Relaxed structures from a DFT study of Zn2SnO4 (P4122) with W on 6.25% of the Zn sites (1.5×10²¹ cm⁻³); periodic array of neutral dopants, site beside 6 O, at the undoped r2SCAN lattice

They can include metastable forms, forms that only their symmetry keeps from distorting, and reference structures, such as a clean host or a free molecule. Many lattices were held, and may come from another functional.

A doped cell (Sn8WZn15O32), relaxed in r2SCAN on the undoped crystal's lattice:
{"group": "C2", "cell": {"a": 12.266, "b": 12.266, "c": 10.575, "beta": 125.45}, "sites": [["O", "4c", 0.1102, 0.871, 0.742], ["O", "4c", 0.1117, 0.3734, 0.7416], ["O", "4c", 0.1144, 0.6277, 0.7585], ["O", "4c", 0.1147, 0.1297, 0.2308], ["O", "4c", 0.1147, 0.1253, 0.7557], ["O", "4c", 0.1177, 0.2624, 0.4922], ["O", "4c", 0.1183, 0.7615, 0.4916], ["O", "4c", 0.1188, 0.6283, 0.242], ["O", "4c", 0.1194, 0.9953, 0.4931], ["O", "4c", 0.1197, 0.4994, 0.9922], ["O", "4c", 0.1208, 0.8764, 0.2557], ["O", "4c", 0.1211, 0.7402, 0.9913], ["O", "4c", 0.1213, 0.4971, 0.4942], ["O", "4c", 0.1227, 0.3704, 0.257], ["O", "4c", 0.1262, 0.2319, 0.9922], ["O", "4c", 0.1267, 0.0086, 0.999], ["Sn", "2b", 0, 0.387, 0.5], ["Sn", "2b", 0, 0.8826, 0.5], ["Sn", "4c", 0.0045, 0.2523, 0.253], ["Sn", "4c", 0.0101, 0.7502, 0.2504], ["Sn", "4c", 0.2423, 0.6147, 0.0019], ["W", "2a", 0, 0.1165, 0], ["Zn", "2a", 0, 0.6116, 0], ["Zn", "4c", 0.008, 0.999, 0.2542], ["Zn", "4c", 0.0169, 0.501, 0.2521], ["Zn", "4c", 0.1793, 0.628, 0.6239], ["Zn", "4c", 0.1845, 0.1269, 0.6229], ["Zn", "4c", 0.1882, 0.8721, 0.1273], ["Zn", "4c", 0.1892, 0.3707, 0.1274], ["Zn", "4c", 0.2498, 0.8871, 0.4996]]}

A doped cell (32 O, 8 Sn, 1 W and 15 Zn atoms), relaxed in r2SCAN on the undoped crystal's lattice:
56
Lattice="6.133 6.133 0 -6.133 6.133 0 0 6.133 8.6148" pbc="T T T"
W -0.297 1.236 0
O 5.371 5.607 0.03
Zn 0.052 7.504 0.026
Sn -3.045 7.557 0.018
O -1.232 3.144 0.14
O -1.538 6.208 0.075
O -1.588 9.025 0.084
Zn 1.488 4.539 1.077
Zn 1.493 10.689 1.061
O -0.057 1.587 2.074
O -2.917 7.739 2.081
O -0.056 7.721 2.103
Sn -1.423 9.231 2.149
Sn -1.477 3.116 2.174
O -2.961 4.593 2.236
Zn -1.376 6.157 2.171
O 3.19 7.77 2.165
O -2.922 10.738 2.201
Zn -1.468 12.32 2.248
O -0.057 4.594 2.278
O -0.05 10.709 2.302
Zn -4.544 7.69 3.233
Zn 1.551 7.715 3.246
O -1.599 9.349 4.218
O 4.539 9.356 4.246
Zn 0.007 4.775 4.298
O -1.582 6.079 4.259
Sn -3.083 10.836 4.299
Sn 3.044 10.845 4.309
Zn -0.01 10.877 4.326
O -1.577 12.213 4.285
O 1.574 6.104 4.39
O -4.547 9.343 4.352
O 1.563 9.337 4.43
O 1.546 12.211 4.352
Zn -1.632 7.705 5.349
Zn -1.577 13.838 5.386
O -6.013 10.683 6.316
O -3.178 10.685 6.375
O 0.083 10.715 6.389
O 2.943 10.667 6.398
Zn 1.352 12.295 6.442
O 2.838 13.803 6.412
Sn 1.46 15.31 6.438
Zn 1.431 6.12 6.464
Sn 1.427 9.201 6.478
O 0.019 13.86 6.539
O -0.027 7.717 6.551
O 2.909 7.716 6.558
Zn 4.629 10.477 7.371
Zn -1.528 10.772 7.52
O 1.667 15.159 8.515
O 1.459 8.936 8.555
O -4.529 12.347 8.562
O 1.576 12.274 8.552
Sn 3.151 13.602 8.573

A doped cell (32 O, 8 Sn, 1 W and 15 Zn atoms, net moment 3 μB), relaxed in r2SCAN on the undoped crystal's lattice:
56
Lattice="6.133 6.133 0 -6.133 6.133 0 0 6.133 8.6148" pbc="T T T"
W -0.002 1.45 0.002
Zn -0.002 7.512 0.001
Sn 2.996 7.553 0.02
O -1.578 2.897 0.093
O -1.54 6.157 0.058
O 4.553 6.204 0.056
O -1.566 9.074 0.074
Zn 1.544 4.573 1.104
Zn 1.541 10.702 1.099
O -2.923 7.708 2.06
O -0.052 7.7 2.085
O 3.198 7.697 2.085
O 6.057 7.692 2.119
Sn -1.476 3.08 2.205
O -0.069 4.55 2.218
O -2.94 4.576 2.234
Zn -1.361 6.135 2.159
Sn -1.426 9.201 2.154
O -2.934 10.688 2.231
O -0.075 10.725 2.206
Zn -1.436 12.255 2.196
Zn -4.548 7.698 3.242
Zn 1.542 7.688 3.237
O -1.554 6.093 4.248
O -1.573 9.337 4.226
Zn -0.001 4.757 4.317
O 4.548 9.355 4.258
Sn -3.069 10.822 4.309
Zn -0.003 10.89 4.302
Sn 3.065 10.874 4.309
O -1.569 12.205 4.264
O 1.565 6.072 4.354
O -4.564 9.337 4.391
O 1.583 9.354 4.36
O 1.551 12.225 4.37
Zn -1.588 7.699 5.376
Zn -1.548 13.821 5.381
Zn 1.432 6.122 6.422
Sn 1.473 9.214 6.414
O -6.061 10.725 6.412
O -3.202 10.687 6.387
O 0.066 10.683 6.399
O 2.937 10.709 6.384
O 0.072 7.692 6.499
O 2.931 7.696 6.534
Zn 1.359 12.269 6.459
O 0.048 13.832 6.532
Sn 1.422 15.334 6.464
O 2.919 13.841 6.559
Zn -1.547 10.705 7.514
Zn 4.587 10.702 7.519
O 1.574 9.03 8.525
O 1.562 15.207 8.544
O -4.556 12.337 8.562
O 1.537 12.291 8.56
Sn -3 13.686 8.599
